Task: estimate the DFT (LDA) result for Fe5 Ru1 Si3 Ti3 in Imm2 (remark: doubtful: it includes the strain energy of another functional's geometry).
Answer: E_f -0.85 eV per atom

Task: estimate the DFT (r2SCAN) result for a neutral Cu-site vacancy (v_Cu) in Cu1 Ga2 V1 in P4/mmm (32-atom supercell, elemental reference states).
Answer: defect formation energy 0.81 eV

Task: estimate the TASK result for a (010) slab of Hg3 S1 Te2 in Cmc2_1 (7.7 Å thick film).
Answer: theoretical bandgap energy 1.34 eV

Q: What does r2SCAN+D3(BJ) give for a neutral Sb interstitial in In2PSb in P3m1 (36-atom cell, from the pure elements) (remark: doubtful: it includes the strain energy of another functional's geometry)?
A: The defect formation energy is 2.20 eV.

Q: What does hybrid DFT (HSE06) give for a neutral He vacancy in CaHe2ZrF6 in Fm-3m (40-atom cell)?
A: The theoretical widest band gap in the vicinity of the Fermi level is 9.248 eV and the theoretical highest occupied to lowest unoccupied eigenvalue gap is 9.248 eV.

Q: What does hybrid DFT (HSE06) give for Zr on the Sc site (Zr_Sc) in Ga1 Pt1 Sc1 in Pnma (1/8 substitution)?
A: The electronic density of states near the Fermi level (within about 0.4 eV) is 0.347 states/eV per atom.

Task: estimate the DFT (LDA) result for P on the Ge site (P_Ge) in Ca1 Ge1 Mg1 in P4/nmm (1/8 substitution).
Answer: theoretical highest occupied to lowest unoccupied eigenvalue gap 0.000 eV

Q: What does DFT (r2SCAN) give for Al1 Ga2 In2 P4 Sb1 in Pm?
A: The ρ_calc is 4.436 g/cm³, the ⟨dNN⟩ is 2.436 angstrom, the lattice parameter a is 7.072 angstrom, the cell parameter along the b axis is 4.065 angstrom, the unit-cell parameter c is 16.89 angstrom and the conventional unit cell angle β is 98.30 degrees.

Q: What does HSE12 give for a (010) slab of F5 In1 Ti1 in Imm2 (8.9 Å thick film)?
A: The ionization potential is 7.50 eV.

Task: estimate the GAM result for Al5 Ga2 Ge1 Sb8 in P1 (two solute atoms near each other) (remark: doubtful: it includes the strain energy of another functional's geometry).
Answer: defect–defect interaction energy (negative if attractive) -0.006 eV

Q: What does GAM give for Al1 O4 V1 in Cmcm?
A: The harmonic mean of the directional hole effective masses is 1.973 m0, the Voigt–Reuss–Hill shear modulus is 70.07 GPa, the Young's modulus (Voigt–Reuss–Hill average) is 174.3 GPa, the highest Gamma-point phonon wavenumber of the calculated cell is 935.5 cm⁻¹, the VRH Poisson's ratio is 0.244 and the polycrystalline longitudinal elastic wave velocity vl is 7.689 km/s.

Task: estimate the DFT (PBEsol) result for a (110) slab of Ga1 Ru5 Ti4 in P4/mmm (6.5 Å thick film).
Answer: electronic density of states near the Fermi level (within about 0.2 eV) 0.866 states/eV per atom

Q: What does DFT (PBEsol) give for a (101) slab of Au1 Mo1 V2 in P4/nmm (9.0 Å thick film)?
A: The work function is 4.35 eV.

Q: What does hybrid DFT (HSE06) give for a (100) slab of CrB-type YGe (10.6 Å thick film) (remark: doubtful: it includes the strain energy of another functional's geometry)?
A: The surface energy γ is 1.61 J m⁻².

Task: estimate the BLYP result for Mg1 Mn2 Se6 Zn3 in P-62m.
Answer: theoretical bandgap energy 0.00 eV

Q: What does DFT (r2SCAN) give for a (001) slab of Al1 Ga1 Ti1 in I4_1/amd (18.0 Å thick film)?
A: The surface energy γ is 1.74 J m⁻².

Q: What does WC give for O8 Si1 W3 in Immm (remark: doubtful: it includes the strain energy of another functional's geometry)?
A: The E_f is -2.21 eV per atom.

Q: What does DFT (PBEsol) give for a neutral vanadium-on-Ti antisite defect (site 4 of 4) in N6 Ti4 V1 Zr1 in P1 (calculated in a cell of 36 atoms)?
A: The electronic density of states near the Fermi level (within about 0.4 eV) is 0.439 states/eV per atom.

Q: What does PET-OMat-S (machine-learned potential) give for Al1 Mo4 Ni1 Rh2 in P4/mmm?
A: The mixing energy relative to Mo2RhAl and Mo2RhNi in the P4/mmm structure is -21.13 meV/atom.

Task: estimate the HSE06+D3(BJ) result for a neutral Ga vacancy (next to 1 Ga and 3 Se) in Ga2TeSe in P-6m2 (32-atom cell) (remark: doubtful).
Answer: total spin magnetic moment of the cell 0.500 μB and largest atomic spin magnetic moment 0.049 μB

Q: What does MACE-MPA-0 (machine-learned potential) give for Fe substituting for Cr in Hf2CrN3 in P-3m1 (1 in 8)?
A: The substitution energy E_sub is 0.65 eV.

Q: What does DFT (PBEsol) give for Co4 Ti3 V1 in P4/mmm?
A: The magnetic moment per atom is 0.54 μ_B/atom.

Q: What does PET-MAD-S 1.6 (machine-learned potential) give for Al5 As1 In1 Sb5 in Pm?
A: The bulk elastic modulus is 52 GPa.

Task: estimate the DFT (r2SCAN) result for a neutral Sc vacancy (8-fold site) in Sc4Rh2CuZn in R-3m (32-atom cell).
Answer: avg. 1NN radial relaxation around the defect (+ outward, − inward) -0.414 angstrom and largest displacement magnitude among host-lattice atoms 1.141 angstrom

Task: estimate the SevenNet-l3i5 (machine-learned potential) result for a neutral Se vacancy (4-fold site) in Co9Se8 in I4/mmm (34-atom cell, Se-rich).
Answer: defect formation energy 3.43 eV

Task: estimate the HISS+SOC result for a (010) slab of As1 Na2 Tl1 in P2_1/m (4.5 Å thick film).
Answer: theoretical bandgap energy 1.07 eV

Task: estimate the GAM result for Ga2 Ni1 Sc6 in P-62m.
Answer: electronic density of states near the Fermi level (within about 0.4 eV) 1.356 states/eV per atom and largest atomic spin magnetic moment 0.000 μB

Task: estimate the DFT (PBEsol) result for a neutral Au-on-In antisite defect (Au_In) (next to 4 Au, 3 In and 3 Sn) in Au3 In3 Pd1 Sn3 in P3m1 (30-atom supercell, elemental reference states) (remark: doubtful).
Answer: defect formation energy 0.36 eV

Task: estimate the DFT (r2SCAN) result for Al on the Si site (Al_Si) in Ni1 Si1 Ta1 in R-3m (1/8 substitution).
Answer: substitution energy E_sub 0.15 eV

Task: estimate the hybrid DFT (HSE06) result for Hg2 Mg1 S1 Se2 in Cmc2_1.
Answer: V/N 27.1 Å³ per atom

Task: estimate the HSEsol result for a (001) slab of Bi2 S1 Se2 in Pnma (11.2 Å thick film).
Answer: theoretical smallest valence-to-conduction band gap at the same k-point 1.978 eV

Q: What does DFT (r2SCAN) give for As2 In3 P1 in Imm2?
A: The E_f is -0.38 eV per atom.